DFT results

r2SCAN predicts that LiZrPt (Cmcm, #63) has a states at the Fermi level of 0.56 per eV per atom.
r2SCAN gives V3IrPt2 (Imma, #74) a Curie Weiss temperature of -397 K.